* Al3 Ir1 (No. 194), unsupported (11-20) film with a thickness of 0.21 nm, made, 1 monolayer, 300 K, transport along [0001]: DFT (r2SCAN) (remark: not checked against measurements; partly reconstructed from the ideal cut) width-normalized ballistic conductance 2.17 G₀/nm, Sharvin conductance per unit cross section G_Sh/A 0.786 ×10¹⁵ S/m², ratio of ballistic conductance per cross-sectional area to that of the bulk 2.36, (σ/τ)/(σ/τ)_bulk at equal constant τ 2.08
* As1 Nb1 (No. 109), unsupported (100) film with a thickness of 0.69 nm, made, slab of 4 atomic layers, ordered Cl adlayer (2.4 atoms/nm²) on the top surface, 300 K, transport along [010]: PBEsol + non-self-consistent spin-orbit coupling on rescaled r2SCAN geometries (remark: not checked against measurements; a slightly lower magnetic state may exist) width-normalized ballistic conductance 3.04 G₀/nm, Sharvin conductance per unit cross section G_Sh/A 0.342 ×10¹⁵ S/m², ratio of ballistic conductance per cross-sectional area to that of the bulk 7.38, (σ/τ)/(σ/τ)_bulk at equal constant τ 3.69
* Cu (No. 225), unsupported (100) film with a thickness of 1.07 nm, made, slab of 6 atomic layers, ordered Cl adlayer (7.8 atoms/nm²) on the top surface, 300 K, transport along [001]: DFT (r2SCAN) (remark: not checked against measurements) width-normalized ballistic conductance 8.97 G₀/nm, Sharvin conductance per unit cross section G_Sh/A 0.648 ×10¹⁵ S/m², ratio of ballistic conductance per cross-sectional area to that of the bulk 0.585, (σ/τ)/(σ/τ)_bulk at equal constant τ 0.469, ballistic conductance normalized to the clean-film value in the same crystallographic direction 0.631
* N1 Ta1 (No. 225), unsupported (111) film with a thickness of 1.91 nm, made, thickness 15 atomic layers, two Ta-terminated surfaces, T = 300 K, I ∥ [1-21]: RPBE on rescaled r2SCAN geometries (remark: not checked against measurements) width-normalized ballistic conductance 22.7 G₀/nm, Sharvin conductance per unit cross section G_Sh/A 0.916 ×10¹⁵ S/m², ratio of ballistic conductance per cross-sectional area to that of the bulk 0.564, (σ/τ)/(σ/τ)_bulk at equal constant τ 0.384
* Si2 Zr1 (No. 63), unsupported (010) film with a thickness of 1.73 nm, made, 11 atomic layers thick, terminated on each side by Si 2.14 Å above the next Zr plane before relaxation, current in the [001] direction at 300 K: PBEsol on rescaled r2SCAN geometries (remark: not checked against measurements) width-normalized ballistic conductance 12.1 G₀/nm, Sharvin conductance per unit cross section G_Sh/A 0.547 ×10¹⁵ S/m², ratio of ballistic conductance per cross-sectional area to that of the bulk 1.45, (σ/τ)/(σ/τ)_bulk at equal constant τ 1.17
* Al2 Cu1 (No. 140), unsupported (110) film with a thickness of 0.57 nm, made, atomic layers: 5, termination: Al on both faces, as-cut spacing to next Al layer: 1.35 Å, adsorbate: ordered Cl on top face, coverage: 4.9 atoms/nm², temperature: 300 K, transport direction: [1-1-1]: PBEsol on rescaled r2SCAN geometries (remark: not checked against measurements) ballistic Landauer conductance per unit width at μ − E_F = +0.2 eV 4.11 G₀/nm